DFT results

Calculations on the nitrogen–tellurium neutral-atom pair in isolation (energy: CM frame, scattering: classical, potential: repulsive part, state: lowest found) with scalar-relativistic PBE0 (remark: not checked against measurements) yield a momentum-transfer cross section (at 100 eV) of 3.10 Å², a momentum-transfer cross section (at 300 eV) of 1.78 Å², a momentum-transfer cross section (at 1000 eV) of 0.856 Å² and a momentum-transfer cross section (at 3000 eV) of 0.379 Å². Calculations on an isolated pair of neutral S and Ni atoms (lowest electronic state found, classical scattering by the repulsive part of the potential, by centre-of-mass energy) with scalar-relativistic CCSD(T) (remark: not checked against measurements; less sure, as one determinant describes the pair poorly) yield a momentum-transfer cross section (at 300 eV) of 1.75 Å², a momentum-transfer cross section (at 1000 eV) of 0.921 Å² and a momentum-transfer cross section (at 3000 eV) of 0.434 Å². With scalar-relativistic MP2, we obtain for the manganese–lanthanum neutral-atom pair in isolation (energy: CM frame, scattering: classical, potential: repulsive part, state: lowest found) (remark: not checked against measurements; less sure, as one determinant describes the pair poorly; far from CCSD(T), as second order isn't enough) a momentum-transfer cross section (at 100 eV) of 4.04 Å², a momentum-transfer cross section (at 300 eV) of 2.66 Å², a momentum-transfer cross section (at 1000 eV) of 1.50 Å² and a momentum-transfer cross section (at 3000 eV) of 0.795 Å². Calculations on an isolated pair of neutral Al and W atoms (lowest electronic state found, classical scattering by the repulsive part of the potential, by centre-of-mass energy) with scalar-relativistic r²SCAN (remark: not checked against measurements) yield a momentum-transfer cross section (at 100 eV) of 3.89 Å², a momentum-transfer cross section (at 300 eV) of 2.36 Å², a momentum-transfer cross section (at 1000 eV) of 1.20 Å² and a momentum-transfer cross section (at 3000 eV) of 0.609 Å². Calculations on an isolated pair of neutral Cu and Se atoms (lowest electronic state found, classical scattering by the repulsive part of the potential, by centre-of-mass energy) with scalar-relativistic CCSD(T) (remark: not checked against measurements) yield a momentum-transfer cross section (at 100 eV) of 3.59 Å². Calculations on the zirconium–silver neutral-atom pair in isolation (energy: CM frame, scattering: classical, potential: repulsive part, state: lowest found) with scalar-relativistic CCSD(T) (remark: not checked against measurements) yield a momentum-transfer cross section (at 100 eV) of 4.80 Å², a momentum-transfer cross section (at 300 eV) of 3.10 Å², a momentum-transfer cross section (at 1000 eV) of 1.79 Å² and a momentum-transfer cross section (at 3000 eV) of 0.956 Å². Calculations on the technetium–tantalum neutral-atom pair in isolation (energy: CM frame, scattering: classical, potential: repulsive part, state: lowest found) with scalar-relativistic LDA (remark: not checked against measurements) yield a momentum-transfer cross section (at 100 eV) of 4.52 Å², a momentum-transfer cross section (at 300 eV) of 3.14 Å², a momentum-transfer cross section (at 1000 eV) of 1.89 Å² and a momentum-transfer cross section (at 3000 eV) of 1.07 Å². With scalar-relativistic MP2, we obtain for the bromine–iridium neutral-atom pair in isolation (energy: CM frame, scattering: classical, potential: repulsive part, state: lowest found) (remark: not checked against measurements) a momentum-transfer cross section (at 100 eV) of 4.80 Å², a momentum-transfer cross section (at 300 eV) of 3.19 Å², a momentum-transfer cross section (at 1000 eV) of 1.82 Å² and a momentum-transfer cross section (at 3000 eV) of 1.01 Å². With scalar-relativistic ωB97M-V, we obtain for the neon–lanthanum neutral-atom pair in isolation (energy: CM frame, scattering: classical, potential: repulsive part, state: lowest found) (remark: not checked against measurements) a momentum-transfer cross section (at 100 eV) of 3.50 Å², a momentum-transfer cross section (at 300 eV) of 2.09 Å², a momentum-transfer cross section (at 1000 eV) of 1.06 Å² and a momentum-transfer cross section (at 3000 eV) of 0.497 Å². Calculations on an isolated pair of neutral As and Kr atoms (lowest electronic state found, classical scattering by the repulsive part of the potential, by centre-of-mass energy) with scalar-relativistic Hartree-Fock (remark: not checked against measurements) yield a momentum-transfer cross section (at 100 eV) of 4.53 Å², a momentum-transfer cross section (at 300 eV) of 2.68 Å², a momentum-transfer cross section (at 1000 eV) of 1.43 Å² and a momentum-transfer cross section (at 3000 eV) of 0.751 Å². With scalar-relativistic MP2, we obtain for the cobalt–antimony neutral-atom pair in isolation (energy: CM frame, scattering: classical, potential: repulsive part, state: lowest found) (remark: not checked against measurements; less sure, as one determinant describes the pair poorly; far from CCSD(T), as second order isn't enough) a momentum-transfer cross section (at 100 eV) of 4.36 Å². With scalar-relativistic ωB97M-V, we obtain for the calcium–rhodium neutral-atom pair in isolation (energy: CM frame, scattering: classical, potential: repulsive part, state: lowest found) (remark: not checked against measurements) a momentum-transfer cross section (at 100 eV) of 3.76 Å², a momentum-transfer cross section (at 300 eV) of 2.39 Å², a momentum-transfer cross section (at 1000 eV) of 1.33 Å² and a momentum-transfer cross section (at 3000 eV) of 0.664 Å². Calculations on an isolated pair of neutral Y and Lu atoms (lowest electronic state found, classical scattering by the repulsive part of the potential, by centre-of-mass energy) with scalar-relativistic MP2 (remark: not checked against measurements; less sure, as one determinant describes the pair poorly; far from CCSD(T), as second order isn't enough) yield a momentum-transfer cross section (at 3000 eV) of 1.01 Å². Calculations on the titanium–gallium neutral-atom pair in isolation (energy: CM frame, scattering: classical, potential: repulsive part, state: lowest found) with scalar-relativistic CCSD(T) (remark: not checked against measurements) yield a momentum-transfer cross section (at 100 eV) of 3.64 Å², a momentum-transfer cross section (at 300 eV) of 2.14 Å², a momentum-transfer cross section (at 1000 eV) of 1.08 Å² and a momentum-transfer cross section (at 3000 eV) of 0.555 Å². With scalar-relativistic MP2, we obtain for the phosphorus–palladium neutral-atom pair in isolation (energy: CM frame, scattering: classical, potential: repulsive part, state: lowest found) (remark: not checked against measurements) a momentum-transfer cross section (at 100 eV) of 3.61 Å², a momentum-transfer cross section (at 300 eV) of 2.30 Å², a momentum-transfer cross section (at 1000 eV) of 1.19 Å² and a momentum-transfer cross section (at 3000 eV) of 0.575 Å². With scalar-relativistic PBE0, we obtain for the rubidium–cadmium neutral-atom pair in isolation (energy: CM frame, scattering: classical, potential: repulsive part, state: lowest found) (remark: not checked against measurements) a momentum-transfer cross section (at 100 eV) of 5.02 Å², a momentum-transfer cross section (at 300 eV) of 3.13 Å², a momentum-transfer cross section (at 1000 eV) of 1.77 Å² and a momentum-transfer cross section (at 3000 eV) of 0.924 Å².